crystal & space group & system & theory & remark & result \\
\hline
Ge (germanium) & - & Ti in an interstitial position, at the measured lattice, charge +1, spin 3/2, about Td symmetry, nucleus: Ge with 4 Ge at 2.45 Å, 6.33 Å from the atom with the most spin, mean of 24 alike & DD-PBE0 on HSE06 geometries & the isotropic part lacks core polarization & isotropic ⁷³Ge hyperfine constant -1.04 MHz; anisotropic ⁷³Ge hyperfine coupling constant b (A∥ = a + 2b) -0.05 MHz \\
m-hafnium oxide & - & complex formed by Si substituting for Hf and Sc substituting for Hf, charge -2, spin 1/2, about C1 symmetry, nucleus: Sc with 7 O at 2.05 to 2.31 Å, part of the defect, 2.88 Å from the atom with the most spin & DD-PBE0 on HSE06 geometries & - & Voronoi atomic spin population ρ 0.002 electrons \\
initial complex formed between Ta(CH₃)₃Cl₂ and CH₃CH₂OH in the gas phase before protolytic cleavage to Ta(CH₃CH₂O)(CH₃)₃Cl and HCl & - & spin multiplicity 1 & ωB97X-D3(BJ) & - & distance between the H and Cl atoms that become bonded in the reaction 3.27 Å; Mayer bond order of the new H–Cl bond made by the reaction 0.00 \\
C2H5 adsorbed on Rh(111) precovered with 1.9 (EtCp) per nm² & - & 1.57 nm² cell & RPBE//rev-vdW-DF2 & the same calculation in rev-vdW-DF2 missed its lab check on clean surfaces & formation energy relative to CH₄(g) and H₂(g) 1.63 eV \\
reaction MoH₂* + H* → MoH* + H₂* on Mo/Si-terminated tetragonal MoSi₂(110) & - & - & harmonic transition-state theory on optB88-vdW//rev-vdW-DF2 & the same calculation in rev-vdW-DF2 missed its lab check on barriers; the saddle has no imaginary mode on a rigid slab & 200 °C forward rate constant per site at unit coverages, log10(k/s⁻¹) 5.1; 300 °C forward rate constant per site at unit coverages, log10(k/s⁻¹) 6.3; 400 °C forward rate constant per site at unit coverages, log10(k/s⁻¹) 7.2; log10 of the reverse reaction rate per site in s⁻¹ at unit coverages and 300 °C 12.5 \\
reaction Ti(CH3CH(CH3)O)4(g) + 2 Al(CH3)3(g) → TiAl(s) + Al(CH3CH(CH3)O)(CH3)2(g) + 5/6 CH3CH2CH3(g) + 13/6 CH3CHCH2(g) + 1/3 CH3CCH(g) + 3 CO(g) + 6 H2(g) & - & - & r2SCAN+rVV10//rev-vdW-DF2 & this method missed its lab check, putting depositions too far uphill & reaction energy without zero-point or thermal corrections 11.73 eV; reaction Gibbs energy at 200 °C with all gaseous species at partial pressures of 1 bar 3.76 eV; reaction Gibbs energy at 300 °C with all gaseous species at partial pressures of 1 bar 2.40 eV; reaction Gibbs energy at 400 °C with all gaseous species at partial pressures of 1 bar 1.03 eV \\
SiO₂/Si₀.₇₅Ge₀.₂₅(001) stack with the Si₀.₇₅Ge₀.₂₅ coherently strained to silicon & - & Si atom (bonded to 3 Si at 2.33 to 2.34 Å and 1 Ge at 2.39 Å; 2.9 Å from the defect's centre; 7.8 Å into the Si0.75Ge0.25 from the interface) at interstitial H (charge +1; 8.1 Å into the Si0.75Ge0.25 from the interface) in a stack & PBEsol ΔSCF on HSE06 geometries & atoms' shifts narrowly missed their lab check; one small model of the interface; the alloy is an ordered stand-in; the frozen core made Si's shifts 12% too large in test molecules & Si 2p core-level shift relative to the mean binding energy inside defect-free Si₀.₇₅Ge₀.₂₅ 0.26 eV; initial-state (IS) core-level shift ΔEIS of Si 2p, with the mean binding energy inside the defect-free Si₀.₇₅Ge₀.₂₅ taken as zero 0.26 eV; Si 2p CLS, final-state term (zero at the mean line inside defect-free Si₀.₇₅Ge₀.₂₅) 0.00 eV \\
reaction SiH3N(CH3)2* → N(CH3)2* + SiH3* on Co/Si-terminated CoSi(100) precovered with 3.4 N(CH3)2 per nm² & - & slab cell with a surface area of 1.17 nm² & r2SCAN+rVV10//rev-vdW-DF2 & the same calculation in rev-vdW-DF2 missed its lab check on clean surfaces' barriers; the layer rearranges into a higher form than its reference, and a lower one may exist; it may split as it lands; the barrier may be too high, as the path starts above the reactants' lowest state; the slab's lower magnetic state isn't used & forward activation barrier from the adsorbed reactant 1.49 eV \\
HfB₂ (hafnium diboride) & P6/mmm & O bound to the Hf vacancy, O adjacent to 1 B & r²SCAN & - & O Bader charge -1.39 e; O Bader volume 10.0 Å3 \\
CH₂OH adsorbed on I-precovered Mo(321) with 6.3 I atoms per nm² & - & slab cell with a surface area of 1.11 nm² & rev-vdW-DF2 & this method missed its lab check on clean surfaces & formation energy relative to CH₄(g), H₂O(g) and H₂(g) 1.07 eV; change in E_ads with respect to the pristine surface (positive = less strongly bound) 0.77 eV \\
hydroxylated α-Al₂O₃(0001) surface with 15.3 bridging OH groups per nm² & - & intact adsorbed Al(iBu)3, at a coverage of 0.73/nm² & r2SCAN on r2SCAN+rVV10 geometries & - & change in the vacuum energy level from the adsorbate-free to the adsorbate-covered surface 0.79 eV \\
freestanding ZrO₂ membrane with (001) faces and 6 cation layers, derived from the monoclinic P21/c polymorph & - & 2×1 cell, bare, doped with 1 N for O and 1 F for O per 54 Å² cell, dopants in the outermost cation layer & PBEsol on r2SCAN+rVV10 geometries & not checked against measurements & ΔE_sol for host + HF + NH₃ → N-doped host + H₂O 0.905 eV per N; doping-induced shift of the dopant-side vacuum level relative to the far-side vacuum level -0.26 eV \\
In-Zn-O in the amorphous phase (In:Zn at. ratio 1:5) & - & O atom (bonded to 3 Zn; to 1 In and 3 Zn without the defect; 2.67 Å from the defect) at interstitial H (charge +1; as a hydroxyl; nearest metals Zn at 2.4 Å, Zn at 2.4 Å, Zn at 2.5 Å, Zn at 2.6 Å and Zn at 2.7 Å) & HSE06 on r2SCAN geometries & such values missed their lab check; a learned potential made the glass; includes a lasting rearrangement of the glass & oxygen-17 quadrupolar coupling C_Q 4.66 MHz \\
reaction Ru(C2H5)Cp(CO)2* → Ru(C2H5)(CO)2* + (Cp)* on Ru(0001) precovered with 5.0 O per nm² & - & slab cell with a surface area of 1.59 nm² & optB88-vdW//rev-vdW-DF2 & the same calculation in rev-vdW-DF2 missed its lab check on clean surfaces' barriers; the barrier may be too high, as the path starts above the reactants' lowest state; DFT didn't follow the whole path; the clean surface's value is doubtful & ΔETS relative to the clean surface (gas-phase reference for both) 1.09 eV \\
near-interfacial B_i defect in a SiO₂/Si₃N₄ stack & - & 1.1 Å into the amorphous Si3N4 from interface 2, bonded to 1 N + 2 O at charge +3, bonded to 1 N + 1 O + 1 Si at charge -1 & r²SCAN & one site in one model; a metastable level in HSE06; the glass itself may hold the carrier; includes a wider rearrangement of the stack; its rebonding leaves an atom further out short of a bond; the defect moves or rebonds away from this site; the same calculation in HSE06 missed its lab check & +2/+1 CTL referenced to the VBM of amorphous Si₃N₄ 0.02 eV \\
OH-terminated α-cristobalite SiO₂(101) with 4.9 single Si-OH groups per nm² & - & band of the bend of OH bonded to Si (the lower in wavenumber of 2 such; one mode per cell) at the reacting site before the step O-Ru(C5H5)* + H2O → O-Ru(OH)* + CpH (earlier: RuCp2 binds at O-H and loses Cp as CpH), 1.6 nm² per periodic cell & r2SCAN+rVV10 & not checked against measurements & IIR per cell (E ⊥ surface) 2.6 km/mol \\
graphene (free-standing) with a six-atom, single-ring hole whose 6 rim atoms each bear one H, plus one F atom & - & - & rev-vdW-DF2 on r2SCAN+rVV10 geometries & r2SCAN+rVV10 missed the one such barrier measured; the top is no saddle, but the path's highest minimum; partly strain, at r2SCAN+rVV10's lattice constant & transmission transition-state energy referenced to the adsorbed atom on the undefected layer -1.10 eV \\
MoS₂ monolayer with S partially exchanged for O (8.6 × 10¹⁴ cm⁻²) & - & recoil ejection of Mo from the surface, outward normal recoil of Mo (3 Mo-S, 3 Mo-O surface bonds, depth 1.63 Å below the top atom), cell area 1.40 nm², 0 K & r2SCAN molecular dynamics & not checked against measurements; it probably has to squeeze past another atom & threshold recoil energy at which the Mo leaves as MoO 15.5 eV \\
gas-phase dissociation Cu(nacnac)(CNMe) → Cu(CNMe) + nacnac & - & CNMe: methyl isocyanide, nacnac: N,N'-dimethyl-2,4-pentanediiminato & PBE0-D3(BJ)//ωB97X-D3(BJ) & not checked against measurements & bond dissociation energy at 0 K 4.20 eV \\
clean (100)-oriented TiN surface & - & C atom (in C4H10N; bonded to 3 H and C; one of 2 alike) of the adsorbed product of the step SiH2(NEt2)2 → SiH2(NEt2)* + NEt2*, at a coverage of 0.86/nm² & r2SCAN on r2SCAN+rVV10 geometries & the program warned about the relaxation's electronic state; the product may have lower forms; the hole is probably overscreened in this small cell & Bader atomic charge q(C) in the core-hole final state, hole charge counted -1.11 e; change in adsorbate Bader electron population from the ground state to the core-hole state (overestimates electron transfer) 0.59 \\
a 3-atom Mn cluster on bare β-Mo2N(001) & - & lowest form found, unreacted with the surface & r2SCAN+rVV10 & this method missed its lab check; rests on an intact structure that is metastable against reacting with the surface; the slab's magnetism may be an artefact & energy released per atom when isolated adatoms aggregate into the cluster (positive if exothermic) 0.28 eV; detachment energy of one atom to an isolated adatom 0.52 eV; Eb = (E_slab + n E_atom − E_cluster/slab)/n 3.13 eV \\
amorphous In-Ga oxide (In:Ga = 1:2) & - & O atom (bonded to 3 Ga; 3.97 Å from the defect) at an O vacancy holding two H (charge +2; as one H on metal and a hydroxyl; the missing O was bonded to 2 Ga; nearest metals Ga at 1.8 Å, Ga at 2.0 Å, Ga at 2.7 Å, In at 3.3 Å and In at 3.5 Å) & HSE06 on r2SCAN geometries & such values missed their lab check; a learned potential made the glass & oxygen-17 quadrupolar coupling C_Q 5.93 MHz \\
otherwise clean Si(001)-2×1, with its top layer of Ge & - & reaction C3H7* → H* + C3H6(g) (β-hydride elimination; the group's β H atom goes to a surface Ge atom that is two bonds from its site) at the two atoms of one dimer (Ge-C3H7 and Ge-H), 2.36 nm² cell & transition-state theory on r2SCAN+rVV10 & not checked against measurements; a spin crossing wasn't calculated; a state with two lone dangling bonds may have a lower, spin-polarized form; the products lie above the transition state & log10 of the barrier-crossing rate constant (k in s⁻¹) at 400 °C 2.2; log10 of the barrier-crossing rate constant (k in s⁻¹) at 600 °C 4.7; log10 of the barrier-crossing rate constant (k in s⁻¹) at 800 °C 6.2; log10 of the barrier-crossing rate constant (k in s⁻¹) at 1000 °C 7.3 \\
clean cation-polar (A) InP(111)-2×2 surface & - & reaction Ga(CH3)3(g) → Ga(CH3)2* + CH3* (dissociative adsorption; Ga(CH3)2 goes to the P atom and CH3 to the In atom) at two bonded surface atoms (bare In and bare P), in-plane supercell area 1.80 nm² & r2SCAN+rVV10 & - & bond distance of the new Ga-P bond in the product state 2.43 Å; bond distance of the new C-In bond in the product state 2.18 Å \\
Al(CH₃)₂Cl* + ZrBr₄* → Al(CH₃)₂BrCl* + ZrBr₃* on the Al-terminated (110) surface of D0₂₃ ZrAl₃ & - & - & r2SCAN+rVV10//rev-vdW-DF2 & the same calculation in rev-vdW-DF2 missed its lab check; the saddle is only one stage's, and another may be higher; a much lower path may exist; DFT didn't follow the whole path & activation barrier with respect to the separately adsorbed reactants 1.95 eV \\
ordered Hf₀.₅Zr₀.₅O₂ & P1̄ & Co substituting for Zr, ordered structure, atoms exchanged with the bulk elements & r2SCAN with HSE06 band edges & not checked against measurements & defect formation energy at mid-gap 8.46 eV; thermodynamically stable charge state at EF = E_VBM + Eg/2 -2 e \\
amorphous InGaZnO₄ with a surface OH density of 6.9 nm⁻² & - & band of the Ga-O stretch of O bonded to Ga and W (mixed with the W-O stretch of O bonded to Ga and W; one mode per cell) at the reacting site after the step O-H* + O-WF5* → (O)2WF4* + HF (earlier: WF6 binds at O-H and loses F as HF), 1.2 nm² per periodic cell & rev-vdW-DF2 & such values missed their lab check in r2SCAN+rVV10; one small patch, and a learned potential made the glass; the product may have lower forms & harmonic frequency 476 cm⁻¹ \\
4H-SiC & P63mc & interstitial C next to interstitial O, 4H polytype, charge -2, C1 symmetry, local vibrational mode: the highest of 4 found about its light atoms & r²SCAN & - & harmonic vibrational frequency 1339 cm⁻¹; harmonic frequency with ¹³C substituted for ¹²C at the defect C atom 1313 cm⁻¹; harmonic frequency with one ¹²C atom 1.47 Å from the defect's C replaced by ¹³C 1318 cm⁻¹ \\
adsorbate-free hexagonal La₂O₃(0001) & - & S atom (in C2H5S; bonded to C, and to 3 La of the surface) of reacted EtSH (split into C2H5S (on La) and H (on O)), at a coverage of 0.83/nm² & r2SCAN ΔSCF on r2SCAN+rVV10 geometries & its lab check passed, but had no case like this; other products may be lower; a little less sure, as it converged slowly & S 2p3/2 binding energy (referenced to the vacuum level of the adsorbate-free surface, calibrated to one measured line) 165.74 eV \\
Ta_Ge-doped rutile-type GeO₂ (P42/mnm) at 4.17% Ge-site occupancy (1.5×10^21 cm^-3) & - & neutral dopants on a regular lattice, r2SCAN cell of the dopant-free crystal, SOC off & HSE06 on r2SCAN geometries & not checked against measurements & calculated mean height above the valence band edge of the majority-spin impurity band in the forbidden gap 3.48 eV; calculated in-gap impurity band minimum above the VBM (majority spin) 3.46 eV; calculated height of the majority-spin in-gap dopant band top above the VB edge 3.49 eV; electron filling of the in-gap majority-spin dopant band 100 %; in-gap IB weight on Ta (majority spin, ↑) 76 %; degree of localisation of the majority-spin in-gap impurity band on the atoms neighbouring Ta 4 % \\
wurtzite AlN & P63mc & Hf on Al's site next to Zr on Al's site, charge 0, spin 1, about Cs symmetry, nucleus: Al with 4 N at 1.86 to 1.90 Å, 3.2 Å from the atom with the most spin, mean of 2 alike & HSE06 & the ground state is unsure; the isotropic part lacks core polarization & ²⁷Al Fermi contact coupling A_iso 2.89 MHz; axial part b of the aluminum-27 hyperfine interaction (A∥ = A_iso + 2b) 0.41 MHz \\
In-Zn-O in the amorphous phase (In:Zn at. ratio 1:1) & - & Zn atom (bonded to 4 O; 2.72 Å from the defect) at interstitial H (charge -1; as a hydroxyl; nearest metals Zn at 2.5 Å, Zn at 2.7 Å, In at 2.8 Å, In at 2.8 Å and In at 3.0 Å) & HSE06 on r2SCAN geometries & such values missed their lab check; a learned potential made the glass; it may ionize in a larger cell; metals trap two of the electrons, and in HSE06 such forms are almost never as stable as charge +1 & C_Q (e²qQ/h) of ⁶⁷Zn 10.2 MHz \\